Calculated properties

DFT (PBE) gives rock-salt BaO a formation energy of -2.52 eV per atom. Measurements on it find a formation enthalpy of -553.5 kJ/mol, or -2.868 eV/atom.